DFT results

compound & functional & program/erase window [V] & log₁₀(retention time/s) & log10 of the erase time in seconds \\
\hline
Sn–VO–Sr complex (threefold O site) in 3-nm-thick HfO2 on 2.6-nm-thick SiO2 & HSE06 defect levels and relaxation energies in a Poisson and trap-rate device model & 4.57 & 5.80 & -1.13 \\